According to GGA-PBEsol, SnPbSi2O8 in P2/m has a hole mass (harmonic mean over directions) of 1.481 m_e, a shear modulus (Hill average) of 105.1 GPa, a Young's modulus (Hill average) of 272.1 GPa, a Poisson's ratio (Hill average) of 0.294, a longitudinal speed of sound in a polycrystal of 7.279 km/s and a transverse speed of sound in a polycrystal of 3.930 km/s.
According to PET-OMat-S (machine-learned potential), La2P in Pnnm has a bulk modulus of 42 GPa.
At the HSE06 level, TaWInC in P-6m2 shows a volume of 15.1 Å³/atom.
At the r²SCAN level, KGeO6I in P312 (+2.4% uniaxial strain along [1-100], other dimensions held) shows a mean distance to the nearest neighbour of 1.994 Å, a shortest distance from Ge to its first shell of neighbours of 1.906 Å and a longest distance from Ge to its first shell of neighbours of 1.925 Å.
At the LC-ωPBE+SOC level, TlAsSe2 in R3m (on the lattice of TlAsTe2) shows a theoretical smallest direct gap of 5.054 eV.
At the PBEsol+DMFT level, Pt7Ni2 in P-31m (+0.8% biaxial strain in the (11-20) plane) shows a theoretical band gap of 0.00 eV.
According to r²SCAN, Sr2GeSe4 in Ama2 (remark: without LO-TO splitting) has a top optical phonon of 285 cm-1.
At the LDA level, chalcopyrite Ga0.5Al0.5As (remark: doubtful: it includes the strain energy of another functional's geometry) shows an energy relative to the P-4m2 structure of -0.58 meV/atom.
According to WC, Cs2RbRhCl6 in Fm-3m (+4.5% shear strain between [110] and [001]) has an energy relative to the unstrained cell of 0.365 meV/atom and a shear stress of 0.090 GPa.
At the HSE03 level, Hf4N in Pm-3m (-0.75% uniaxial strain along [001]) (remark: without LO-TO splitting) shows a top optical phonon of 495 cm-1.
At the HSE06 level, K3AlGa2Sb3H3 in Cm (remark: doubtful: it includes the strain energy of another functional's geometry) shows an energy of mixing from KAlSbH and KGaSbH in the R3m structure of 0.950 meV/atom.
According to evGW0@r2SCAN, ordered Mg0.25Cd0.5Zn0.25Se in Cm has a theoretical band gap of 2.36 eV.